Calculated properties

He (Fm-3m)
functional: rVV10
remark: doubtful: two programs disagree under rVV10
CBM effective mass: 1.51 m_0

NaBeAs (P4/nmm)
functional: DFT-r2SCAN
remark: doubtful: two programs disagree under PBEsol
CBM effective mass: 0.47 m_0

C18H10Cl2O2S2 (P21/c)
functional: r2SCAN+D3(BJ)
CBM effective mass: 1.58 m_0

YAl3B2N6 (P3m1), at 10 GPa
functional: rev-vdW-DF2
remark: doubtful
CBM effective mass: 1.84 m_0

Cs2UO2Cl4 (C2/m), +0.75% biaxial strain in the (001) plane
functional: LDA+U
remark: doubtful
CBM effective mass: 8.22 m_0

W3MoO12 (I4mm), at 12 GPa
functional: DFT-HSE06
remark: doubtful
CBM effective mass: 0.27 m_0

huanzalaite (MgWO4), +1% biaxial strain in the (001) plane, other dimensions held
functional: DFT-r2SCAN
CBM effective mass: 2.24 m_0

NaLiGeTeO6 (R3), on the lattice of NaLiTiTeO6
functional: WC
CBM effective mass: 0.47 m_0

Sr4SeTe3 (Cmmm), +1.2% uniaxial strain along [100]
functional: BLYP+D3
remark: doubtful
CBM effective mass: 0.33 m_0

C23H12F3NO6S4 (P-1)
functional: HSE06+D3(BJ)
CBM effective mass: 4.74 m_0

ScN (P4_2/mnm), on the lattice of GaN
functional: mTASK
CBM effective mass: 0.49 m_0

C9H11ClN2O (P-1), at 1.5 GPa
functional: optB88-vdW
remark: doubtful: the cell may not be fully relaxed
CBM effective mass: 4.93 m_0

C5H5ClIP (P2_1/m)
functional: r2SCAN+D3(BJ)
remark: doubtful
CBM effective mass: 2.31 m_0

C9H5F3MoO3 (P1), at 2 GPa
functional: r2SCAN+D3(BJ)-ATM
remark: doubtful
CBM effective mass: 8.83 m_0

Ag2In2STe3 (C2)
functional: DFT-r2SCAN
CBM effective mass: 0.08 m_0

hexagonal LiIO3, +1% uniaxial strain along [0001]
functional: DFT-PBEsol
CBM effective mass: 0.75 m_0

Mo4Te7Se (Cm), -3.6% biaxial strain in the (100) plane
functional: DFT (LDA)
remark: doubtful
CBM effective mass: 0.43 m_0

Mg2Zn2S3Se (R3m)
functional: DFT-PBEsol
CBM effective mass: 0.18 m_0

SbCl5 (P63/mmc)
functional: rev-vdW-DF2
CBM effective mass: 0.41 m_0

BeAs2 (C2/c), +1.6% biaxial strain in the (001) plane
functional: DFT-r2SCAN
CBM effective mass: 0.16 m_0

C8H6N2O2S4 (P-1), at 1.5 GPa
functional: HSE06+D3(BJ)
CBM effective mass: 0.82 m_0

C2H4N2Se2 (P2_1/c)
functional: DFT (LDA)
CBM effective mass: 1.04 m_0

Cs6TaNbSe8 (P-43m)
functional: HLE17
CBM effective mass: 1.67 m_0

Ag5Te2Cl (C2/m)
functional: mTASK
CBM effective mass: 0.47 m_0

α-N (Pa-3), at 1.5 GPa
functional: mTASK
remark: doubtful: the differences between the cells may be largely numerical noise or rounding
CBM effective mass: 2.13 m_0

Mg2SnO4 (C2/m), +0.75% uniaxial strain along [100]
functional: MVS
CBM effective mass: 0.33 m_0

Ga2AlAsN2 (C222_1)
functional: DFT-PBEsol
CBM effective mass: 0.11 m_0

Sc2S3 (Fddd), +2.4% biaxial strain in the (001) plane
functional: r2SCAN+D3(BJ)
remark: doubtful
CBM effective mass: 0.50 m_0

AuIF6 (Immm)
functional: optB88-vdW
remark: doubtful
CBM effective mass: 0.63 m_0

Ca2Nb2O7 (C2/m), -1% biaxial strain in the (001) plane
functional: DFT-r2SCAN
remark: doubtful
CBM effective mass: 2.70 m_0

CaBiSbB2O7 (R3)
functional: DFT-PBEsol
CBM effective mass: 0.56 m_0

CaFeCl5 (C2/c)
functional: DFT-PBEsol
remark: not the ground state; doubtful: the gap is so narrow that the bands may be inverted
CBM effective mass: 1.42 m_0